According to DFT (r2SCAN), NaAuBaTe2 in P2/c has an average distance from Te to the nearest atom of 2.591 Å.

At the r2SCAN+D3(BJ) level, Ge2Bi2TeSe5 in Cm, No. 8 shows an average distance from Te to the nearest atom of 2.576 Å and an average distance from Se to the nearest atom of 2.371 Å.